LAK on r2SCAN geometries run on amorphous In-Ga-Zn oxide (In:Ga:Zn = 1:4:1), O atom (neighbours Ga at 1.82 Å (which has 4 O), Ga at 1.85 Å (4 O), Zn at 2.05 Å (5 O); 2.32 Å from the defect) at interstitial H (charge 0; as H on metal; nearest metals Zn at 1.7 Å, Ga at 2.1 Å, Ga at 2.6 Å, Ga at 2.7 Å and Ga at 3.1 Å) (remark: a learned potential made the glass; this form is never the stable one in HSE06) finished: isotropic component of the ¹⁷O hyperfine tensor = -44.3 MHz, smallest-magnitude ¹⁷O A-tensor principal component = -28.3 MHz, intermediate-magnitude principal value of the ¹⁷O hyperfine tensor = -28.6 MHz, largest-magnitude ¹⁷O A-tensor principal component = -76.1 MHz
PBEsol ΔSCF on r2SCAN+rVV10 geometries run on a-InGaZnO4 (6.9 OH/nm²), Cl atom (bonded to Zr; accepting an H bond from O; Cl-Zr 2.59 Å; one of 3 alike) of intact adsorbed ZrCl4, adsorbate coverage of 0.86 per nm² (remark: not checked against measurements; one small patch, and a learned potential made the glass; the surface is metastable, as it has a lower form; a bond of the surface opens) finished: Cl 2p3/2 core-level shift with respect to Zr-bound Cl in gaseous ZrCl4 = -3.36 eV
r2SCAN run on regular Hf–O bond near the interface between amorphous In2O3 and amorphous HfO2 on top of it, 2.0 Å into the amorphous HfO2 from interface 1, total charge 0, reaction: Hf-O + H2 → Hf-H + H-O (remark: one path at one site in one model; an end point may not be fully relaxed; the path dips below its end; the products have a lower arrangement; only H's modes are counted, with one too many at the saddle; not checked against measurements) finished: ΔE_ZPE‡ (forward, H) = 0.047 eV, change in forward barrier height due to zero-point energy, deuterated = 0.033 eV, zero-point correction to the reverse barrier with hydrogen = -0.083 eV, zero-point energy correction to the reverse barrier for deuterium = -0.059 eV, ZPE correction to the reaction energy (H) = 0.130 eV, change in reaction energy due to zero-point energy, deuterated = 0.092 eV
LAK on r2SCAN geometries run on amorphous In-Ga-Zn oxide (In:Ga:Zn = 1:3:6), Zn atom (bonded to 3 O; to 4 O without the defect; 2.52 Å from the defect) at an O vacancy (charge 0; the missing O was bonded to 1 Ga and 3 Zn; nearest metals Ga at 1.6 Å, Zn at 1.6 Å, Zn at 1.9 Å, Zn at 2.5 Å and Zn at 3.3 Å) (remark: such values missed their lab check; a learned potential made the glass) finished: ⁶⁷Zn C_Q = 49.8 MHz
r2SCAN+rVV10 run on amorphous WO3 with 4.1 OH/nm² (model of the native oxide on W), reaction Ru(tmm)(CO)3 → Ru(tmm)(CO)2* + CO (Ru(tmm)(CO)3 = tricarbonyl(trimethylenemethane)ruthenium) at a full inhibitor layer of (dimethylamino)trimethylsilane (bound by SiMe3(NMe2) + H* → SiC3H9* + C2H7N; 2.7 per nm²), less one molecule per cell,, A = 1.46 nm² per cell (remark: not checked against measurements; one patch of a glass that a learned potential made) finished: ΔE_rxn (separated reactants → adsorbed products) = 0.63 eV, reaction energy between isolated reactants and isolated products = 0.87 eV
LAK on r2SCAN geometries run on amorphous Ga-Zn-O with Ga:Zn = 2:1, O atom (neighbours Ga at 1.80 Å (which has 4 O), Zn at 1.89 Å (4 O), Zn at 1.93 Å (4 O); 3.23 Å from the defect) at interstitial H (charge -1; as H on metal; nearest metals Ga at 1.6 Å, Ga at 2.1 Å, Ga at 2.9 Å, Zn at 3.1 Å and Zn at 3.2 Å) (remark: such values missed their lab check; a learned potential made the glass; usually not the lowest form at this charge; includes a lasting rearrangement of the glass) finished: electric quadrupole coupling constant C_Q of the O-17 nucleus = 4.93 MHz, η (EFG) = 0.41
RPBE//rev-vdW-DF2 run on H-loss step CH2CCHC* → CH2CCC* + H* on the ScSi(010) slab (Sc/Si-terminated, bulk cell edges c < a < b) (remark: not checked against measurements) finished: reaction energy E_rxn, non-interacting separate adsorbates = 0.29 eV
r2SCAN run on GaAs (space group F-43m) doped with 8.1×10²⁰ cm⁻³ Be occupying 3.7% of the Ga sublattice, periodically repeated neutral dopants, lattice constants fixed at the undoped r2SCAN values, no SOC (remark: not checked against measurements) finished: rms hole–defect scattering matrix element of the dopant multiplied by supercell volume Ω, for q = 0.64 Å⁻¹ at 0.34 eV from the valence band maximum = 12 eV Å³
PBE0-D3(BJ) run on gas-phase reaction Y(NMe2)3 → Y(NMe2)2 + NMe2 finished: Y-N bond length to the leaving ligand in the reactant = 2.154 angstrom, overall Wiberg-Mayer bond order between the leaving ligand and the rest of the complex = 0.89, relaxed force constant of the breaking bond = 215 N/m, q_Bader(leaving ligand) in the reactant = -0.69 e, electronic dissociation energy to unrelaxed fragments = 343 kJ mol⁻¹
TASK on r2SCAN geometries run on Ge (Fd-3m) with Ga on 3.12% of the Ge sites (1.4×10²¹ cm⁻³), periodic array of neutral dopants, at the undoped r2SCAN lattice, no spin-orbit coupling, conduction band edge taken at L (remark: not checked against measurements) finished: number of mobile holes per impurity atom = 1
LDA run on wurtzite BeO containing 4.17 at.% magnesium relative to total cations, unstressed single-domain crystal, disorder represented by a single Be46Mg2O48 quasirandom cell (remark: not checked against measurements) finished: 33 component of the piezoelectric stress tensor e = 0.63 C/m2, 31 component of the piezoelectric stress tensor e = -0.32 C/m2, 15 component of the piezoelectric stress tensor e = -0.15 C/m2, substrate-clamped piezoelectric coefficient (e31,f) = -0.47 C/m2
DLPNO-CCSD(T)/CBS//B3LYP-D4 plus ωB97M-V/SMD solvation run on cleavage of the Si–N bond of the silicon nitride cluster model Si(OH)3-NHSiH3 by NH3 in aqueous solution, explicit solvation by 3 further H2O, 1 mol dm⁻³ etchant, by an associative mechanism (remark: this method missed its lab check) finished: ΔG(separated reactants → reactant complex) at 25 °C = 15.8 kJ mol⁻¹, G(TS1) − G(separated reactants) for Si–O bond formation with H transfer at 25 °C = 66.1 kJ mol⁻¹, G(first intermediate, adduct) − G(separated reactants) at 25 °C = 58.4 kJ mol⁻¹, free energy of the hydrogen-transfer transition state TS2 with respect to the isolated reactants at 25 °C = 69.7 kJ mol⁻¹, ΔG(separated reactants → adduct Int2) at 25 °C = 36.3 kJ mol⁻¹, Gibbs energy ΔG of transition state 3 (silicon–nitrogen bond formation) at 25 °C with respect to the reactants at infinite separation = 90.2 kJ mol⁻¹